| compound | space group | case | method | dissolution energy of antimony [eV] | solution energy of Sb at the solubility limit [eV] | volume change per Sb solute atom [Å^3] |
|---|---|---|---|---|---|---|
| Fe3Ir4 | I4/mmm | dilute Sb dopant | r2SCAN | 0.12 | 0.76 | 7.4 |